Task: estimate the r²SCAN result for SnGe11Si2 in R3m.
Answer: E_form 0.0 eV atom⁻¹

Task: estimate the r²SCAN result for LaNiO6Cl in P312 (remark: not the ground state).
Answer: E_form -1.0 eV atom⁻¹

Task: estimate the vdW-DF-cx result for YPd2Zn3 in P6/mmm.
Answer: E_form -0.7 eV atom⁻¹

Task: estimate the r²SCAN result for NbRh3 in P63/mmc.
Answer: E_form -0.6 eV atom⁻¹

Task: estimate the r²SCAN+rVV10 result for PtSe2 in P63/mmc.
Answer: E_form 0.0 eV atom⁻¹

Task: estimate the HSE06 result for Ti6Co4Si3Ge3 in Amm2 (remark: doubtful: it includes the strain energy of another functional's geometry).
Answer: E_form -0.6 eV atom⁻¹

Q: What does PBE+U give for Fe3CoCr8O16 in P-4m2?
A: The E_form is -2.2 eV atom⁻¹.

Q: What does PET-MAD-S 1.6 (machine-learned potential) give for MoTi3S6Se2 in C2/m?
A: The E_form is -1.2 eV atom⁻¹.

Task: estimate the r²SCAN+D4 result for ordered Bi2Se0.25S1.25Te1.5 in Pm (remark: doubtful: it includes the strain energy of another functional's geometry).
Answer: E_form -0.4 eV atom⁻¹

Q: What does r²SCAN give for Fe2Cu4SeS3 in Cm?
A: The E_form is -0.1 eV atom⁻¹.

Task: estimate the BEEF-vdW result for Mo4Rh8Co3Ru in Cm (remark: doubtful: it includes the strain energy of another functional's geometry).
Answer: E_form -0.1 eV atom⁻¹

Q: What does AM05 give for Cs2Na2HgSb2 in R-3m (remark: doubtful: it includes the strain energy of another functional's geometry)?
A: The E_form is -0.3 eV atom⁻¹.

Task: estimate the HSE06 result for AgNaAl2Te4 in I-4 (remark: doubtful: it includes the strain energy of another functional's geometry).
Answer: E_form -0.6 eV atom⁻¹

Q: What does PET-OMat-S (machine-learned potential) give for RuIr4Ni5 in P3m1?
A: The E_form is 0.1 eV atom⁻¹.

Q: What does HSE06 give for Hf3O5 in C2/c (remark: doubtful: it includes the strain energy of another functional's geometry)?
A: The E_form is -3.2 eV atom⁻¹.

Task: estimate the PBEsol result for NiAlAsSe in R3m.
Answer: E_form -0.2 eV atom⁻¹